Calculated properties

PET-OMAD-S (machine-learned potential) predicts that a neutral missing Se atom (next to 3 Mo) in orthorhombic NbMoS2Se2 (No. 44) (24-atom cell, from the pure elements) (remark: doubtful: it includes the strain energy of another functional's geometry) has a formation energy of 3.1 eV.